DFT results

Hf3ScNi3TlTe8 (Pm, No. 6) by HSE06 => lattice thermal conductivity along a at 300 K by the Boltzmann equation in HSE06 0.95 W/(m K), lattice thermal conductivity along b at 300 K by the Boltzmann equation in HSE06 1.90 W/(m K), lattice thermal conductivity along c at 300 K by the Boltzmann equation in HSE06 0.11 W/(m K), free path beyond which half of the heat is carried at 300 K by the Boltzmann equation in HSE06 9.7 nm, mean lattice thermal conductivity with one isotope of each element at 300 K by the Boltzmann equation in HSE06 0.99 W/(m K), share of the heat-carrying phonons' scattering that is by four-phonon collisions at 300 K by the Boltzmann equation in HSE06 13.8 %
SnCuIr3Ta3NaGeSb2 (R3m, No. 160) by HSE06 (remark: without scattering by electrons) => lattice thermal conductivity along a at 300 K by the Boltzmann equation in HSE06 2.11 W/(m K), lattice thermal conductivity along b at 300 K by the Boltzmann equation in HSE06 2.11 W/(m K), lattice thermal conductivity along c at 300 K by the Boltzmann equation in HSE06 0.21 W/(m K), mean lattice thermal conductivity with one isotope of each element at 300 K by the Boltzmann equation in HSE06 1.49 W/(m K), lattice thermal conductivity in its best direction at 300 K by the Boltzmann equation in HSE06 2.11 W/(m K)
GeB2O5 (P21) by HSE06 => lattice thermal conductivity along a at 300 K by the Boltzmann equation in HSE06 12.64 W/(m K), lattice thermal conductivity along b at 300 K by the Boltzmann equation in HSE06 11.53 W/(m K), lattice thermal conductivity along c at 300 K by the Boltzmann equation in HSE06 18.59 W/(m K), free path beyond which half of the heat is carried at 300 K by the Boltzmann equation in HSE06 67.5 nm, mean lattice thermal conductivity with one isotope of each element at 300 K by the Boltzmann equation in HSE06 15.03 W/(m K), share of the heat-carrying phonons' scattering that is by four-phonon collisions at 300 K by the Boltzmann equation in HSE06 11.5 %
wurtzite boron phosphide by HSE06 => lattice thermal conductivity along a at 300 K by the Boltzmann equation in HSE06 504.61 W/(m K), lattice thermal conductivity along b at 300 K by the Boltzmann equation in HSE06 504.61 W/(m K), lattice thermal conductivity along c at 300 K by the Boltzmann equation in HSE06 408.09 W/(m K), free path beyond which half of the heat is carried at 300 K by the Boltzmann equation in HSE06 722.1 nm, mean lattice thermal conductivity with one isotope of each element at 300 K by the Boltzmann equation in HSE06 519.91 W/(m K), share of the heat-carrying phonons' scattering that is by four-phonon collisions at 300 K by the Boltzmann equation in HSE06 1.9 %; vs measured: BP (F-43m): thermal conductivity = 540 W/(m K)
VCrGaO4Cl (P-1, No. 2) by HSE06 (remark: without scattering by spins) => lattice thermal conductivity along a at 300 K by the Boltzmann equation in HSE06 36.76 W/(m K), lattice thermal conductivity along b at 300 K by the Boltzmann equation in HSE06 11.43 W/(m K), lattice thermal conductivity along c at 300 K by the Boltzmann equation in HSE06 7.79 W/(m K), mean lattice thermal conductivity with one isotope of each element at 300 K by the Boltzmann equation in HSE06 18.59 W/(m K), lattice thermal conductivity in its best direction at 300 K by the Boltzmann equation in HSE06 36.76 W/(m K)
ZrSn2O6 (Pca21) by HSE06 => lattice thermal conductivity along a at 300 K by the Boltzmann equation in HSE06 11.15 W/(m K), lattice thermal conductivity along b at 300 K by the Boltzmann equation in HSE06 12.14 W/(m K), lattice thermal conductivity along c at 300 K by the Boltzmann equation in HSE06 14.17 W/(m K), free path beyond which half of the heat is carried at 300 K by the Boltzmann equation in HSE06 78.1 nm, mean lattice thermal conductivity with one isotope of each element at 300 K by the Boltzmann equation in HSE06 12.79 W/(m K), share of the heat-carrying phonons' scattering that is by four-phonon collisions at 300 K by the Boltzmann equation in HSE06 3.0 %
PtPdS2 (P42/m, No. 84) by HSE06 => lattice thermal conductivity along a at 300 K by the Boltzmann equation in HSE06 32.17 W/(m K), lattice thermal conductivity along b at 300 K by the Boltzmann equation in HSE06 32.17 W/(m K), lattice thermal conductivity along c at 300 K by the Boltzmann equation in HSE06 24.47 W/(m K), free path beyond which half of the heat is carried at 300 K by the Boltzmann equation in HSE06 184.3 nm, mean lattice thermal conductivity with one isotope of each element at 300 K by the Boltzmann equation in HSE06 32.39 W/(m K), share of the heat-carrying phonons' scattering that is by four-phonon collisions at 300 K by the Boltzmann equation in HSE06 10.0 %
ordered Mg0.5Hg0.5S (P-4m2, No. 115) by HSE06 => lattice thermal conductivity along a at 300 K by the Boltzmann equation in HSE06 4.15 W/(m K), lattice thermal conductivity along b at 300 K by the Boltzmann equation in HSE06 4.15 W/(m K), lattice thermal conductivity along c at 300 K by the Boltzmann equation in HSE06 2.26 W/(m K), free path beyond which half of the heat is carried at 300 K by the Boltzmann equation in HSE06 13.6 nm, mean lattice thermal conductivity with one isotope of each element at 300 K by the Boltzmann equation in HSE06 3.57 W/(m K), share of the heat-carrying phonons' scattering that is by four-phonon collisions at 300 K by the Boltzmann equation in HSE06 26.1 %
lutetium hafnate (C2/m, No. 12) by HSE06 => lattice thermal conductivity along a at 300 K by the Boltzmann equation in HSE06 5.82 W/(m K), lattice thermal conductivity along b at 300 K by the Boltzmann equation in HSE06 5.38 W/(m K), lattice thermal conductivity along c at 300 K by the Boltzmann equation in HSE06 5.33 W/(m K), free path beyond which half of the heat is carried at 300 K by the Boltzmann equation in HSE06 39.8 nm, mean lattice thermal conductivity with one isotope of each element at 300 K by the Boltzmann equation in HSE06 5.52 W/(m K), share of the heat-carrying phonons' scattering that is by four-phonon collisions at 300 K by the Boltzmann equation in HSE06 11.6 %
SnWMo2O8 (P-1) by HSE06 (remark: without scattering by spins) => lattice thermal conductivity along a at 300 K by the Boltzmann equation in HSE06 22.56 W/(m K), lattice thermal conductivity along b at 300 K by the Boltzmann equation in HSE06 20.59 W/(m K), lattice thermal conductivity along c at 300 K by the Boltzmann equation in HSE06 22.94 W/(m K), mean lattice thermal conductivity with one isotope of each element at 300 K by the Boltzmann equation in HSE06 21.59 W/(m K), lattice thermal conductivity in its best direction at 300 K by the Boltzmann equation in HSE06 24.15 W/(m K)
CsTaO3 (C2/m) by HSE06 => lattice thermal conductivity along a at 300 K by the Boltzmann equation in HSE06 1.27 W/(m K), lattice thermal conductivity along b at 300 K by the Boltzmann equation in HSE06 1.53 W/(m K), lattice thermal conductivity along c at 300 K by the Boltzmann equation in HSE06 0.77 W/(m K), free path beyond which half of the heat is carried at 300 K by the Boltzmann equation in HSE06 5.6 nm, mean lattice thermal conductivity with one isotope of each element at 300 K by the Boltzmann equation in HSE06 1.19 W/(m K), share of the heat-carrying phonons' scattering that is by four-phonon collisions at 300 K by the Boltzmann equation in HSE06 9.9 %
PtGeSe (Pca21, No. 29) by HSE06 => lattice thermal conductivity along a at 300 K by the Boltzmann equation in HSE06 18.71 W/(m K), lattice thermal conductivity along b at 300 K by the Boltzmann equation in HSE06 15.40 W/(m K), lattice thermal conductivity along c at 300 K by the Boltzmann equation in HSE06 20.29 W/(m K), free path beyond which half of the heat is carried at 300 K by the Boltzmann equation in HSE06 140.4 nm, mean lattice thermal conductivity with one isotope of each element at 300 K by the Boltzmann equation in HSE06 18.73 W/(m K), share of the heat-carrying phonons' scattering that is by four-phonon collisions at 300 K by the Boltzmann equation in HSE06 1.9 %